Computed values

When monoclinic Tl3Ce2VSe6 (C2/m, monoclinic) is calculated with r²SCAN+rVV10, the states at Fermi level with spin-orbit coupling is 1.05 per eV per atom. We ran r²SCAN+rVV10 on Ta2WTe6 (C2/m) and found that its states at Fermi level with spin-orbit coupling is 0.24 per eV per atom. When YHf2Ir2 (I4/mmm) is calculated with DFT (r2SCAN), the states at Fermi level with spin-orbit coupling is 0.77 per eV per atom and the cohesive energy with spin-orbit coupling is 6.68 eV/atom. We ran DFT (r2SCAN) on orthorhombic Ba2Sn3Ge (Pmm2, orthorhombic) and found that its states at Fermi level with spin-orbit coupling is 0.44 per eV per atom.